Computed values

Formula  Space group  System  Method  Remark  Result
Pt  Fm-3m, No. 225  ruthenium on a platinum site at a coherent twin boundary (CTB) on (111)  r2SCAN  not checked against measurements  segregation energy at the site closest to the fault plane (negative = bound) -0.003 eV; E_seg at the most stable site near the fault, negative for binding -0.016 eV
wurtzite AlN  P63mc  interstitial N next to interstitial N, charge -2, Cs symmetry, local vibrational mode: the 2nd highest of 2, an asymmetric N-N-Al stretch  r2SCAN  -  Δω_harm (¹⁴N → ¹⁵N at both defect N sites) -16.9 1/cm; change in harmonic vibrational wavenumber when one ¹⁴N lying 1.54 Å from the defect's nitrogen is replaced by ¹⁵N -13.0 1/cm
3C-SiC  F-43m  P on Si's site next to a vacancy of Si, 3C polytype, charge -1, spin 1, about Cs symmetry, nucleus: C with 3 Si at 1.82 to 1.83 Å, with the most spin, mean of 2 alike  r²SCAN on HSE06 geometries  in a test radical the isotropic part was over 25% off the all-electron value  isotropic ¹³C hyperfine coupling constant 82.7 MHz; ¹³C anisotropic hyperfine parameter b (A∥ = a + 2b) 24.5 MHz
alpha-Al2O3  R-3c, No. 167  point defect Ni_Al, charge -1, spin 1, about C3 symmetry, nucleus: Al with 6 O at 1.86 to 1.98 Å, 3.49 Å from the atom with the most spin, mean of 3 alike  HSE06  the isotropic part lacks core polarization  aluminum-27 A-tensor principal value closest to zero -0.15 MHz; intermediate-magnitude principal value of the ²⁷Al hyperfine tensor -0.33 MHz; ²⁷Al principal hyperfine constant Aii (largest in magnitude) 1.18 MHz
Si0.5Ge0.5(100) with OH on the Si atom and H on the Ge atom of every dimer, alternating sides along the row  -  band of the antisymmetric Si-O stretch of O bonded to two Si (one mode per cell) at the reacting site after the step O-H* + SiMe3(NMe2) → O-SiMe3* + HNMe2, 1.2 nm² cell  rev-vdW-DF2  not checked against measurements; one random arrangement of the alloy; the product may have lower forms  out-of-plane IR intensity per cell 190 km/mol
amorphous ternary oxide containing indium and zinc in a mole ratio of 2 to 1  -  O atom (neighbours Zn at 2.05 Å (which has 5 O), In at 2.13 Å (6 O), In at 2.15 Å (6 O), In at 2.17 Å (6 O)), defect-free, quenched sample 3  HSE06 ΔSCF on r²SCAN geometries  not checked against measurements; a learned potential made the glass  O 1s core-level shift (CLS) from the mean O binding energy in the pristine film -0.04 eV
Cu2Al3  P-3m1, No. 164  point defect C_i, having pushed one Cu off its site  r2SCAN  -  off-site displacement of C relative to the nearest Cu site of the defect-free lattice 0.98 Å
Zr2Al2O7 glass  -  reaction Al-O + H2 → Al-H + H-O of one molecule with one Al-O bond, at one 1.81 Å bond picked for a low transition state, with the attacked Al bonded to 5 O, and the leaving O to 1 Al and 2 Zr at angles of 101° and 125° to the bond  PBE0-D3(BJ) on r²SCAN+rVV10 geometries  a learned potential made the glass  computed Γ-point band gap of the cell before the molecule is introduced 5.81 eV; computed cell bandgap at the Γ point with the molecule adjacent, prior to reaction 5.80 eV
β-Ga2O3  C2/m  Au on Ga's site, on the Ga site with 6 O neighbours at a mean 2.00 Å, net spin 1 μB at charge -1 and 0 μB at charge -2  HSE06  it has rearranged away from the named sites; a lower electronic state was found; such values missed their lab check  lattice relaxation energy in charge state -1, starting from the relaxed structure of charge state -2 1.65 eV; lattice relaxation energy in charge state -2, starting from the relaxed structure of charge state -1 1.89 eV
hydrogen interstitial defect in amorphous In-Hf-Zn oxide of metal composition In:Hf:Zn = 3:1:2  -  145-atom sample no. 4  r2SCAN  a learned potential made the glass; the activation energy is too high, to judge by measurements on In-Ga-Zn oxides  minimax barrier for long-range diffusion starting at the lowest-energy site, charge state +1 1.31 eV
reaction Rh(C2H4)2(Cp)* → Rh(cyclo[CCHCHCHCH])(C2H4)2* + H* on Rh(211) precovered with 7.3 CO per nm²  -  1.78 nm² cell  harmonic transition-state theory on r²SCAN+rVV10//rev-vdW-DF2  the same calculation in rev-vdW-DF2 missed its lab check on clean surfaces' barriers; the slab's lower magnetic state isn't used; may be too fast, as any rise to the separated fragments isn't counted  log10 of the reactive sticking coefficient at 300 °C, neglecting site blocking by the layer 0.0
interstitial oxygen in low-density amorphous InGaZnO4 (5.24 g/cm³)  -  at a site where it rests at charge 0 as a peroxide ion, with O bonded to Ga at 1.93 Å, Zn at 2.25 Å, In at 2.48 Å, and O bonded to Zn at 2.11 Å, In at 2.15 Å, Zn at 2.38 Å  r2SCAN  a learned potential made the glass; not checked against measurements, and a related check on crystals missed; a single hole may be bound too weakly; one site in one model; includes a lasting rearrangement of the glass; a lower form of another sort isn't counted  effective U of the defect -0.35 eV
gas-phase addition Ir(Me-amd)(CO)2 + CH3CH2I = Ir(Me-amd)(C2H5)I(CO)2  -  Me-amd: N,N'-dimethylacetamidinate  transition-state theory with Eckart tunneling on ωB97M-V//ωB97X-D3(BJ)  this method missed its lab check on rates; may be far slower at low pressure; backside and radical paths weren't searched  log10 of the fraction of collisions leading to reaction at 100 °C (high-pressure limit) -29.2; log10 of the fraction of collisions leading to reaction at 200 °C (high-pressure limit) -24.3; log10 of the fraction of collisions leading to reaction at 300 °C (high-pressure limit) -21.1; log10 of the fraction of collisions leading to reaction at 400 °C (high-pressure limit) -18.8
atomic H adsorbed on Si-terminated IrSi(011) (axes b < a < c) precovered with 8.3 I per nm²  -  1.57 nm² cell  rev-vdW-DF2  -  minimum bond length from adsorbed-species hydrogen to surface iridium 1.60 Å
Pd2Si  P-62m, No. 189  Ir solute, rich limits set by the pure elements or spontaneous vacancies, ignoring other compounds  RPBE on r²SCAN geometries  not checked against measurements; this route is in doubt  activation energy for interstitial diffusion at equilibrium under Pd-rich conditions, referenced to the most stable site 2.33 eV; activation energy for interstitial diffusion at equilibrium under Si-rich conditions, referenced to the most stable site 3.33 eV
TiSi2  P6222, No. 180  C40 structure, in shear on (0001) along [01-10], other stresses relaxed  PBEsol  not checked against measurements  engineering shear strain γ at the ideal shear strength 24.5 %